First-principles data

TM run on Ta2PdS6 (C2/m) (remark: doubtful: it includes the strain energy of another functional's geometry) finished: heat of formation = -0.9 eV per atom
BEEF-vdW run on BaPt4Al4 (I4/m) (remark: doubtful: it includes the strain energy of another functional's geometry) finished: heat of formation = -0.9 eV per atom
r2SCAN+D3(BJ)-ATM run on La2PdO2 (I4/mmm) finished: heat of formation = -2.7 eV per atom
r2SCAN+SOC run on MgAg3ZnGa (P21/m) (remark: doubtful: it includes the strain energy of another functional's geometry) finished: heat of formation = -0.1 eV per atom
HSE06 run on In2HfCl2Br4 (C2/m) finished: heat of formation = -1.4 eV per atom
HSE06 run on VRhNiZn (P4mm) (remark: doubtful: it includes the strain energy of another functional's geometry) finished: heat of formation = -0.3 eV per atom
SevenNet-0 (machine-learned potential) run on LaGd2Al3F18 (Immm) finished: heat of formation = -3.8 eV per atom
PBEsol run on RhAl3S6 (R-3) finished: heat of formation = -0.9 eV per atom
r2SCAN run on Al4PAs2Sb (I-42m) finished: heat of formation = -0.5 eV per atom
r2SCAN run on Ni2Pt2AlSi7 (Fmm2) finished: heat of formation = -0.5 eV per atom
OFR2 run on Zr2PdAl (P4/mmm) (remark: doubtful: it includes the strain energy of another functional's geometry) finished: heat of formation = -0.5 eV per atom
MS0 run on YScCu2O2TeSe (Imm2) (remark: doubtful: it includes the strain energy of another functional's geometry) finished: heat of formation = -1.9 eV per atom
HSE06 run on Mg2CdZn2S5 (I-4m2) finished: heat of formation = -1.2 eV per atom
r2SCAN run on Cr2CoGe (F-43m) (remark: doubtful) finished: heat of formation = 0.2 eV per atom
r2SCAN+SOC run on Y7LuC3N (R3m) (remark: doubtful: it includes the strain energy of another functional's geometry) finished: heat of formation = -0.7 eV per atom
PET-OMat-S (machine-learned potential) run on Hg2Zn3SeS2Te2 (Cm) finished: heat of formation = -0.4 eV per atom
HSE06 run on Ba2Ir2AlIn7 (P2/m) finished: heat of formation = -0.5 eV per atom
mBEEF run on Y3FeAl3Sn2 (P-62m) (remark: doubtful: it includes the strain energy of another functional's geometry) finished: heat of formation = -0.6 eV per atom
r2SCAN run on Zn2SeTe (I-42m) finished: heat of formation = -0.7 eV per atom
PET-OMAD-S (machine-learned potential) run on Mg2IrZn2 (C2/c) finished: heat of formation = -0.3 eV per atom
PET-OMat-S (machine-learned potential) run on Nb3V2Tl (Cmmm) finished: heat of formation = 0.2 eV per atom
HSE06 run on Sc4TiAs5 (I4/m) (remark: doubtful: it includes the strain energy of another functional's geometry) finished: heat of formation = -1.5 eV per atom
mBEEF run on strontium selenate (SrSeO4) (P21/c) (remark: doubtful: it includes the strain energy of another functional's geometry) finished: heat of formation = -2.0 eV per atom [measured: formation enthalpy -1142.6 kJ/mol (298 K)]
r2SCAN run on W3S4Te2 (Cm), atomically thin sheet, 1 layer (remark: doubtful: it includes the strain energy of another functional's geometry) finished: heat of formation = -0.6 eV per atom